r2SCAN+rVV10 predicts that the etch step (*NH)(*O)SiF2 + HF(g) + NH3(g) → (*NH)SiF3 + *OH + NH3(g) (HF breaking the Si-O back bond, with NH3 as the proton's relay; once the site has reacted with 1 HF) on amorphous Si2N2O with 1.7 NH2, 3.4 OH and 3.4 NH per nm² (at the Si that starts bonded to F at 1.58, F at 1.60, O at 1.62 and N at 1.68 Å, whose 1.62 Å bond breaks, 1.18 nm² cell) (remark: this method missed its lab check on barriers; a higher saddle may lie on the way; its edge-sharing tetrahedra may be unusually reactive; one patch of a glass that a learned potential made; one site of one small amorphous model; the surface is metastable, as it has a lower form) has a transition-state energy relative to the separated reactants of 0.04 eV and an E(TS) − E(adsorbed products) of 0.81 eV.